DFT results

## aqueous binding of C4H4O6²⁻ to [Co(H2O)6]²⁺ yielding [Co(C4H4O6)(H2O)3] + 3 H2O, ligand, in any protonation state: L-tartrate
r²SCAN-D4/SMD//B3LYP-D4 with 12 explicit outer waters results
remark: the same calculation in ωB97M-V/SMD missed its lab check; the method's mean absolute error on like measurements is 1.9 log units
log stability constant (log₁₀ K) at 25 °C: 7.2

## substitutional O at the Se site in a freestanding 2H-WSe2 monolayer under a compressive biaxial strain of 2%
rev-vdW-DF2 results
thermodynamically stable charge state with the Fermi level at mid-gap: 0.00 e

## the third intermediate in the aqueous cleavage of the Si-Sn bond of SiF3-SnH3 (a cluster model of SiGeSn) by HF2⁻, 3 further explicit waters, etchant at 1 mol/L, associative path; at this point: with the bond broken and a new group on the center
ωB97M-V/SMD//B3LYP-D4 results
IAO charge on the central Si atom: 2.10 e
leaving Sn atom charge (IAO): -0.16 e

## monoclinic (P21/c) ZrO2 with Dy on 6.25% of the cation sites and compensating vacancies on 1.56% of the O sites, stress-free, one quasi-random Zr30Dy2O63 cell
LDA results
orientationally averaged static dielectric constant, clamped cell: 19.0
minimum principal value of the static relative permittivity tensor at fixed strain: 16.0
second-largest principal static permittivity at constant strain: 19.6
highest principal component of the static clamped-strain permittivity: 21.4

## AlMe3 adsorbed on Cu(100), with half a layer of Cl in fourfold hollows (c(2×2)), coverage 0.99 per nm², intact
r²SCAN+rVV10 results
d_min(Al_ads-Cl_surf): 2.75 angstrom

## H/Si(110) surface, H-covered everywhere but the reaction site, reaction SiHCl(g) → SiHCl* (addition to dangling bonds; the Si atom bridges the two sites) at two bonded surface atoms (bare Ge and bare Ge), 1.25 nm² cell
r²SCAN+rVV10 results
ZPE contribution to the overall reaction energy, from the separated reactants to the product: 0.12 eV

## LiPdH (P4/mmm), r2SCAN structure
HSE06 + Boltzmann transport with a constant mean free path results
remark: the same calculation in r2SCAN missed its lab check
Hall carrier concentration n_H at 295 K (from the magnitude of the mean R_H): 5.65 ×10²² cm⁻³
Hall mobility at 295 K normalized to a 1 nm mean free path: 0.718 cm²/Vs

## gas-phase reaction Ru(C2H5)Cp(CO) + C6H5OH → RuH(OC6H5)(C2H5)Cp(CO), second reactant: a molecular model of a phenolic hydroxyl; surface modeled: an oxidised carbon mask, or a resist
PBE0-D3(BJ)//ωB97X-D3(BJ) results
remark: not checked against measurements; a species has a lower, rearranged form
enthalpy change from reactants to products at 298 K: 38.9 kJ/mol

## amorphous In-Ga-Zn-O (In:Ga:Zn = 10:1:1), O atom (neighbours In at 2.13 Å (which has 6 O), In at 2.16 Å (5 O), In at 2.16 Å (6 O), In at 2.23 Å (5 O); 2.61 Å from the defect) at interstitial H (charge -1; as H on metal; nearest metals In at 1.8 Å, In at 2.1 Å, In at 2.8 Å, In at 2.8 Å and In at 2.8 Å)
HSE06 on r²SCAN geometries results
remark: such values missed their lab check; a learned potential made the glass; usually not the lowest form at this charge
¹⁷O quadrupole coupling C_Q (eQV_zz/h): -1.43 MHz
EFG tensor asymmetry: 0.53

## reaction Ir(EtCp)(chd)(g) + 9/4 CH3OH(g) → Ir(s) + 13/2 C2H4(g) + 9/4 CO(g), chd: 1,3-cyclohexadiene
CCSD(T) with measured sublimation enthalpies results
298 K reaction enthalpy: 3.73 eV

## orthorhombic Pca2_1 HfO2:Ca (3.12% of cation sites) with compensating vacancies on 1.56% and additional uncompensated vacancies on 1.56% of the O sites, stress-free, one quasi-random Hf31CaO62 cell
PBEsol results
remark: not checked against measurements
a-axis length: 5.228 angstrom
cell length b: 5.016 angstrom
cell length c: 5.055 angstrom

## amorphous Si2N2O with 1.7 NH2, 3.4 OH and 3.4 NH per nm², reaction Ge2H6 → Ge2H5* + H* (with the H going to the surface's N or O, opening one of the surface's Si-N bonds), 1.18 nm² cell
r²SCAN+rVV10 results
remark: not checked against measurements; its edge-sharing tetrahedra may be unusually reactive; one patch of a glass that a learned potential made; the slab has a lower form
ΔE_r for forming the adsorbed products from the non-interacting reactants: -0.05 eV

## a shorted capacitor of polar (Pca21) Hf0.5Zr0.5O2 (111) between Ni(111) electrodes, 6 cation planes thick, ordered alloy, fcc Ni strained to fit the film, abrupt single-domain model, polarization counted from cubic fluorite, planes counted from the interface that the polarization points away from
r²SCAN+rVV10 results
remark: not checked against measurements
layer-projected DOS at the Fermi energy, cation layer 1: 0.041 per eV per cation
layer-projected DOS at the Fermi energy, cation layer 2: 0.0025 per eV per cation
layer-projected DOS at the Fermi energy, cation layer 3: 0.00015 per eV per cation
layer-projected DOS at the Fermi energy, cation layer 4: 0.00019 per eV per cation
layer-projected DOS at the Fermi energy, cation layer 5: 0.0030 per eV per cation
layer-projected DOS at the Fermi energy, cation layer 6: 0.069 per eV per cation

## hexagonal La2O3 (P-3m1), interstitial H next to interstitial O, charge 0, spin 1/2, about Cs symmetry, nucleus: La with 8 O at 2.34 to 3.02 Å, 2.39 Å from the atom with the most spin
r²SCAN on HSE06 geometries results
remark: this charge is never the stable one; the isotropic part lacks core polarization
A_iso(¹³⁹La): -19.6 MHz
¹³⁹La dipolar hyperfine term A_dip (A∥ = A_iso + 2A_dip): -0.47 MHz

## the aqueous cleavage of the Si-Si bond of Si(OSiH3)2(SiH3)-SiH3 (a cluster model of silicon under its native oxide) by OH⁻, 3 further explicit waters, etchant at 1 mol/L, associative path
ωB97M-V/C-PCM//B3LYP-D4 results
remark: this method missed its lab check; rough, as its top isn't a saddle
effective activation Gibbs energy at 25 °C (maximum rise above the lowest preceding minimum, reactants included): 43.0 kJ/mol
log10 of the Eyring rate constant per bond (s⁻¹) at 25 °C and 1 M etchant: 5.3

## Si3N4(0001) (β phase, NH2: 6.0 nm⁻², NH: 6.0 nm⁻²), O atom (in C3H9AlNO; bonded to C and Al; accepting 2 H bonds from N) of the adsorbed product of the step N-AlMe(OiPr)* + NH3 → N-Al(NH2)(OiPr)* + CH4 (earlier: AlMe2(OiPr) monomer binds at N-H and loses Me as CH4), coverage 0.67 per nm²
HSE06 ΔSCF on r²SCAN+rVV10 geometries results
remark: its lab check passed, but had no case like this; the product may have lower forms
O 1s XPS peak position on a binding-energy scale zeroed at the adsorbate-free surface's vacuum level and calibrated with one measured line: 534.79 eV

## 4H-SiC, boron–silicon defect pair (B_C–Si_C), 4H polytype, charge +1, C1 symmetry, atom: the defect's B, with 4 Si as neighbours
PBEsol at r²SCAN's lattice results
highest single-atom vibrational wavenumber with all other atoms frozen: 784 cm^-1

## gas-phase dissociative electron attachment e⁻ + ZnMe(hmds) → ZnMe + hmds⁻, hmds: bis(trimethylsilyl)amido
PBE0-D3(BJ)//ωB97X-D3(BJ) results
remark: not checked against measurements
thermodynamic threshold (T = 0 K): 1.48 eV

## Ru(0001) (clean surface), surface Ru atom (bonded to 9 Ru, and to Cl of the adsorbate; level with the adsorbate-free surface's top heavy atom; one of 2 alike) beside intact adsorbed Si(nPr)Cl3, coverage 0.99 per nm²
PBEsol ΔSCF on r²SCAN+rVV10 geometries results
remark: its lab check passed, but had no case like this; at best metastable, as a reacted form is lower
Ru 3d5/2 XPS peak position on a Fermi-referenced binding-energy scale calibrated with one measured line: 279.73 eV
ΔE_B(Ru 3d5/2) relative to the substrate line: -0.27 eV

## gas-phase cleavage of SeH(SH)⁺ into SeH and SH with charge retention on SH
ωB97M-V//ωB97X-D3(BJ) results
remark: not checked against measurements
D(0 K): 3.94 eV

## Sc-doped rutile TiO2 with 2 Sc replacing Ti and 1 O vacancy per 8 formula units, lowest arrangement found, (110) film clamped to the lattice of MoO2, space group Cm, the ideal rutile cell's axes a ≤ b, single domain at 0 K and fixed strain
LDA results
remark: the same calculation in r2SCAN+rVV10 missed its lab check; for one orientation of the dopants; undoped rutile TiO2 comes out much too soft
average static dielectric constant: 28.9
static dielectric constant ε_s normal to the film plane: 10.7
static dielectric tensor component ε_aa: 31.4
total (electronic + ionic) dielectric constant along b: 30.7
static dielectric tensor component ε_cc: 24.6

## the gas-phase dissociative electron attachment e⁻ + BMe(OiPr) → B(OiPr) + CH3⁻
B2GP-PLYP-D3(BJ)//ωB97X-D3(BJ) results
remark: not checked against measurements
thermodynamic threshold (T = 0 K): 2.43 eV

## gaseous CuCp(PF3), name: (cyclopentadienyl)(trifluorophosphine)copper
ωB97M-V//ωB97X-D3(BJ) results
remark: not checked against measurements
vertical ionization potential: 8.13 eV
adiabatic ionisation potential (AIP): 7.81 eV
adiabatic electron affinity E_ea: 0.24 eV
anion vertical detachment energy: 2.99 eV

## N vacancy with added F near the interface of Al2O3 on GaN(0001), 1.5 Å into the GaN from interface 1, the Ga face, (0001), of GaN against Al2O3
HSE06 results
remark: one site in one model
net spin magnetic moment in charge state +1: 1 μ_B
shortest bond length of the F atom, to Ga, charge state +1: 1.97 angstrom
intrinsic atomic orbital (IAO) partial charge of F in charge state +1: -0.43 e
highest Hirshfeld atomic spin density, on Ga, q = +1: 0.27 μ_B